{"compound": "In3Te", "space_group": "#166", "system": "spin-orbit: if heavy", "method": "the Boltzmann equation for a metal (r2SCAN, scaled by Ziman's formula, with PBEsol's spin-orbit correction)", "phonon-limited resistivity at 77 K by Ziman's formula [μΩ cm]": 5.71}
{"compound": "Y2SbO4(AsO4)", "space_group": "#13", "system": "(010)-oriented surface", "method": "DFT (r2SCAN)", "surface energy [J/m²]": 0.91}
{"compound": "Ba2CeCd2As4", "space_group": "#166", "system": "temperature: 600, bands: hse06, carriers: holes, doping: 19", "method": "perturbation theory (r2SCAN)", "electronic permittivity, as AMSET was given it": 12.7}
{"compound": "IrSiSe3", "space_group": "#162", "system": "temperature: 300, mass of: Ir, mass: 114.8", "method": "Boltzmann equation in r2SCAN+rVV10, with Ir's mass set to 114.8", "mean lattice thermal conductivity at 300 K by the Boltzmann equation in r2SCAN, with one element's mass changed [W/(m K)]": 22.43, "lattice thermal conductivity in its best direction at 300 K by the Boltzmann equation in r2SCAN, with one element's mass changed [W/(m K)]": 32.81, "lattice thermal conductivity in its worst direction at 300 K by the Boltzmann equation in r2SCAN, with one element's mass changed [W/(m K)]": 1.67, "ratio of the best direction's lattice thermal conductivity to the worst's at 300 K by the Boltzmann equation in r2SCAN, with one element's mass changed": 19.65, "mean lattice thermal conductivity with one isotope of each element at 300 K by the Boltzmann equation in r2SCAN, with one element's mass changed [W/(m K)]": 23.21, "mean width of the phonons, as a share of their frequency, at 300 K by the Boltzmann equation in r2SCAN, with one element's mass changed [%]": 0.41}
{"compound": "Y5AsTe4", "space_group": "#139", "method": "r2SCAN+rVV10", "plasma frequency along a [eV]": 4.42, "plasma frequency along b [eV]": 4.42, "plasma frequency along c [eV]": 1.55, "highest plasma frequency of any direction [eV]": 4.42}
{"compound": "CdAs4", "space_group": "#92", "system": "temperature: 300, bands: hse06, carriers: holes, doping: 19", "method": "r2SCAN's bands fitted to HSE06's (with spin-orbit coupling)", "band gap of the bands used, in HSE06 with spin-orbit coupling [eV]": 0.93}
{"compound": "BiCuO2", "space_group": "#11", "method": "Boltzmann equation in r2SCAN+rVV10", "share of the lattice thermal conductivity that is tunnelling between modes at 300 K by the Boltzmann equation in r2SCAN [%]": 3.69, "ratio of the best direction's lattice thermal conductivity to the worst's at 300 K by the Boltzmann equation in r2SCAN": 2.06, "lattice thermal conductivity in its worst direction at 300 K by the Boltzmann equation in r2SCAN [W/(m K)]": 3.34, "mean width of the phonons, as a share of their frequency, at 300 K by the Boltzmann equation in r2SCAN [%]": 3.17, "mean lattice thermal conductivity in r2SCAN with dispersion forces at 300 K [W/(m K)]": 5.4}
{"compound": "FeAl2(PO4)3", "space_group": "#2", "method": "r2SCAN+U", "net moment [μB per atom]": 0.00}
{"compound": "Li6ScGaN4", "space_group": "#199", "method": "hybrid DFT (HSE06)", "computed band gap [eV]": 3.68}
{"compound": "Ca2HgAs2", "space_group": "#36", "method": "DFT (r2SCAN)", "bulk modulus [GPa]": 47}
{"compound": "Pt4TeSe3", "space_group": "#160", "method": "vdW-DF3-opt2", "volume [Å³ per atom]": 20.5}
{"compound": "CuFe2InSe4", "space_group": "#121", "method": "DFT (r2SCAN)", "density [g/cm³]": 5.36, "energy above competing phases [meV/atom]": 55, "cohesive energy [eV/atom]": 3.65}
{"compound": "Hg2Ge2AsP3", "space_group": "C2", "system": "(001) surface", "method": "DFT (r2SCAN)", "surface energy [J/m²]": 0.57}
{"compound": "KBe2AlO4", "space_group": "#164", "method": "DFT (r2SCAN)", "density [g/cm³]": 3.43, "cohesive energy [eV/atom]": 5.64}
{"compound": "Na2NiO2", "space_group": "I4/mmm", "method": "r2SCAN+U", "largest atomic moment [μB]": 1.40, "magnetisation [T]": 0.00, "lead of parallel spins over the best other order [meV per magnetic atom]": -19}
{"compound": "CrZrV2O6", "space_group": "R3", "system": "temperature: 300", "method": "Boltzmann equation in r2SCAN", "remark": "without scattering by spins", "mean lattice thermal conductivity at 300 K by the Boltzmann equation in r2SCAN [W/(m K)]": 15.69, "lattice thermal conductivity in its worst direction at 300 K by the Boltzmann equation in r2SCAN [W/(m K)]": 15.56, "ratio of the best direction's lattice thermal conductivity to the worst's at 300 K by the Boltzmann equation in r2SCAN": 1.02}
{"compound": "CaN4", "space_group": "#62", "system": "wavelength: 532, thickness: 10", "method": "PBEsol, for the best-conducting or the mean polarisation", "energy of the lowest plasmon for the best-conducting or the mean polarisation [eV]": 3.40}
{"compound": "PdPt7S8 (120)", "space_group": "#81", "method": "DFT (r2SCAN)", "remark": "may be polar", "surface energy [J/m²]": 1.13}
{"compound": "SrYbZn2O4", "space_group": "P21/c", "method": "DFT (r2SCAN)", "remark": "the magnetic order is undecided", "net moment [μB per atom]": 0.03}
{"compound": "Cd6InSb4I3 (10-10)", "space_group": "#146", "method": "r2SCAN+rVV10", "surface energy [J/m²]": 0.37}
{"compound": "InGaS2", "space_group": "Pnma", "method": "r2SCAN+rVV10", "net moment [μB per atom]": 0.00}
{"compound": "Ba2Ni2Cu", "space_group": "P63mc", "method": "DFT (r2SCAN)", "net moment [μB per atom]": 0.00}
{"compound": "Li2ScZrSb8O15N", "space_group": "#5", "system": "gap: HSE06, wavelength: 589, thickness: 500", "method": "r2SCAN+rVV10 with independent particles and HSE06's gap, at 589 nm", "refractive index at 589 nm, if that lies below the direct gap": 2.22, "birefringence at 589 nm, if that lies below the direct gap": 0.068}
{"compound": "FeBe4", "space_group": "#87", "method": "DFT (r2SCAN)", "energy of formation [eV per atom]": -0.05}